Computed values

[GFN1-xTB (tight binding)] InGaAl₂P₄ [R3m], [0001] axis strained uniaxially by -0.75%: mean atomic volume = 22.6 Å^3/atom